Computed values

ωB97M-V//ωB97X-D3(BJ) run on splitting of a free AlBr2 molecule into neutral AlBr and Br fragments (remark: not checked against measurements) finished: dissociation energy at 0 K = 2.13 eV
B2GP-PLYP-D3(BJ)//ωB97X-D3(BJ) run on gas-phase dissociation GeMeBr → GeBr + CH3 (remark: not checked against measurements) finished: dissociation energy at 0 K = 2.63 eV
ωB97M-V//ωB97X-D3(BJ) run on splitting of a free RuHCl3 molecule into neutral RuCl3 and H fragments (remark: not checked against measurements; a ground state's spin is unsure) finished: dissociation energy at 0 K = 2.33 eV
CCSD(T)//ωB97X-D3(BJ) run on splitting of a free MoF5 molecule into neutral MoF4 and F fragments (remark: not checked against measurements; some of this molecule's thresholds have a large triples correction) finished: dissociation energy at 0 K = 4.02 eV